Calculated properties

r2SCAN meta-GGA run on W3FeV4 (Im-3m, no. 229), under +3.6% shear between [110] and [001] finished: lowest optical phonon at the zone centre (negative if imaginary) = 139.0 cm⁻¹
DFT (PBEsol) run on wurtzstannite CdCu2GeS4 finished: energy of formation = -0.4 eV per atom